Computed values

ruthenium (0001) bearing a complete H adlayer in the fcc positions, surface Ru atom (bonded to 2 H and 9 Ru; level with the adsorbate-free surface's top heavy atom; one of 3 alike) beside reacted SiMe3(NEt2) (turned into C7H20NSi (with H from the slab, with no bond to the surface)), adsorbed at an areal density of 0.99/nm² by RPBE ΔSCF on r²SCAN+rVV10 geometries (remark: its lab check passed, but had no case like this; other products may be lower) → Ru 3d5/2 core-level binding energy (CLBE, Fermi-level reference, aligned to one measured peak) 279.73 eV, Ru 3d5/2 CLS relative to the substrate component -0.26 eV